DFT results

A15 Nb₃Pt, at p = 8 GPa
functional: DFT (PBE)
density of states within about 0.2 eV of the Fermi level: 1.214 states/eV per atom

MoSi2-type Au2Al [I4/mmm], -3% uniaxial strain along [001]
functional: revPBE
density of states within about 0.2 eV of the Fermi level: 0.257 states/eV per atom
mean Fermi velocity: 11.14 10⁵ m/s

In2AsSb [C222], -0.5% uniaxial strain along [100]
functional: DFT-LDA
density of states within about 0.2 eV of the Fermi level: 0.390 states/eV per atom
energy relative to the unstrained cell: 0.119 meV/atom
uniaxial stress, positive in tension: -0.334 GPa

ZnGa4 [P4/nbm]
functional: DFT (PBEsol)
density of states within about 0.2 eV of the Fermi level: 0.351 states/eV per atom

VOCl [Pmmn, orthorhombic]
functional: LDA (VWN)
density of states within about 0.2 eV of the Fermi level: 0.980 states/eV per atom
spin polarisation near the Fermi level: 100 %
largest spin moment on one atom: 1.656 μB
measured: ordered moment = 1.48 μB (orthorhombic, for V, 4 K)

CaZrPd₄Bi₂ [R-3m, rhombohedral], at p = 8 GPa
functional: DFT (r2SCAN)
density of states within about 0.2 eV of the Fermi level: 0.241 states/eV per atom

Ruddlesden-Popper La₂CoO₄ [I4/mmm, tetragonal]
functional: DFT (PBE)
density of states within about 0.2 eV of the Fermi level: 0.390 states/eV per atom
spin polarisation near the Fermi level: -64.23 %
largest spin moment on one atom: 1.453 μB
measured: La2CoO4 (Cmce): ordered moment = 2.9 μB (for Co)

GeSi7 [R3], -1.5% biaxial strain in the (0001) plane, other dimensions held
functional: rev-vdW-DF2
remark: doubtful
density of states within about 0.2 eV of the Fermi level: 0.115 states/eV per atom

CoPtNi₂ [C2/m, monoclinic]
functional: DFT (PBEsol)
density of states within about 0.2 eV of the Fermi level: 1.234 states/eV per atom
mean Fermi velocity: 2.610 10⁵ m/s
spin polarisation near the Fermi level: -69.88 %
largest spin moment on one atom: 1.723 μB

PtCoNi₂Si₄ [Pm, monoclinic], in the PtPdNi₂Si₄ lattice
functional: DFT (PBEsol)
density of states within about 0.2 eV of the Fermi level: 0.315 states/eV per atom

CrB-type NdGa
functional: DFT (PBE)
density of states within about 0.2 eV of the Fermi level: 2.478 states/eV per atom
mean Fermi velocity: 1.163 10⁵ m/s
spin polarisation near the Fermi level: 52.81 %
largest spin moment on one atom: 3.159 μB

NbCrSi [P-62m, hexagonal]
functional: WC
density of states within about 0.2 eV of the Fermi level: 0.517 states/eV per atom

BaVO3 [Pm-3m]
functional: DFT (PBE)
density of states within about 0.2 eV of the Fermi level: 0.349 states/eV per atom
spin polarisation near the Fermi level: 12.96 %
shear modulus (Hill average): 102.6 GPa
Young's modulus (Hill average): 250.3 GPa
elastic constant C11: 247.3 GPa
elastic constant C12: 99.54 GPa

Sr₂ZrNbO₆ [P4/mmm, tetragonal]
functional: DFT (PBE)
density of states within about 0.2 eV of the Fermi level: 0.257 states/eV per atom

CoGe₂ [Cmmm, orthorhombic]
functional: WC
density of states within about 0.2 eV of the Fermi level: 0.662 states/eV per atom

L21 TiRu₂Al
functional: DFT (PBEsol)
density of states within about 0.2 eV of the Fermi level: 0.882 states/eV per atom
mean Fermi velocity: 3.385 10⁵ m/s
shear modulus (Hill average): 100.8 GPa
Young's modulus (Hill average): 263.6 GPa
elastic constant C11: 360.1 GPa
elastic constant C12: 163.1 GPa